DFT results

Formula	Symmetry	Theory	Result
Ca1 O7 Rb2 V2	P2_1/c	DFT-r2SCAN	electron occupation of the 4p subshell per rubidium atom 6.0; mean energy of the filled rubidium 4p states measured from the valence band edge -8.63 eV; electron occupation of the 3d subshell per vanadium atom 3.0; mean energy of the filled vanadium 3d states measured from the valence band edge -2.73 eV; electron occupation of the 2p subshell per oxygen atom 4.9; mean energy of the filled oxygen 2p states measured from the valence band edge -1.65 eV
C9H11N3O2S	Cc	r²SCAN+rVV10	electron occupation of the 2p subshell per nitrogen atom 3.4; mean energy of the filled nitrogen 2p states measured from the valence band edge -5.82 eV; electron occupation of the 3p subshell per sulfur atom 4.4; mean energy of the filled sulfur 3p states measured from the valence band edge -1.52 eV